Simulation summary

DFT (PBEsol) gives RbBrI6 in R-3m, #166 a ρ of 4.192 g/cm3, a nearest-neighbor distance averaged over all atoms of 2.923 Å, an a-axis length of 11.74 Å, a c lattice constant of 9.227 Å and a mean Rb-site bond distance (CN = 6) of 3.576 Å. DFT (PBEsol) predicts that NaLaTi2O6 in P4/mmm, #123 (+2% equibiaxial strain in (100), other strain components zero) has a strain-induced change in total energy of 12.15 meV per atom and a mean in-plane stress (negative in compression) of 8.397 GPa. PET-OMAD-S (machine-learned potential) gives HfNiGe2 in Pmn2_1, #31 ((100)-plane biaxial strain: +1.5%) an average volume per atom of 15.9 Å3/atom. DFT (PBEsol) gives Pb2CdSnS4 in R3m, #160 a calculated electronic band gap of 0.30 eV. DFT (r2SCAN) gives InAl5As3Sb3 in P3m1, #156 a ΔEf of -0.37 eV/atom. DFT (PBEsol) gives La2FeAlSe6 in Fm-3m, #225 a mean density of states in a window of roughly ±0.2 eV centred on EF of 0.628 states/eV per atom, a spin polarization P close to the Fermi level of -68.18 % and a maximum site-projected spin moment of 2.047 μB. MS1 predicts that HfZr2GeS8 in C222, #21 has a CBM effective mass of 0.58 m_e. r²SCAN+rVV10 gives Fe6TlGe in P4/mmm (remark: doubtful: it includes the strain energy of another functional's geometry) a ΔEf of 0.14 eV/atom. r²SCAN-L predicts that Sc6Ru4CuAu in I4/mmm, #139 has a mean density of states in a window of roughly ±0.4 eV centred on EF of 0.497 states/eV per atom. BLYP predicts that NaBaTiBiO6 in F-43m (-0.5% biaxial strain in the (001) plane) (remark: doubtful) has a CBM effective mass of 0.35 m_e. PBEsol+DMFT gives Co3Pt in I4/mmm, #139 (-4.5% uniaxial strain parallel to [001]) a largest lasting magnetic moment of any d shell in the paramagnetic regime of 0.951 μB, a highest instantaneous on-site magnetic moment of the d electrons of 1.675 μB and an effective mass enhancement of 2.400. rSCAN gives BaY2FeO6 in R-3, #148 (remark: doubtful: it includes the strain energy of another functional's geometry) a ΔEf of -2.80 eV/atom.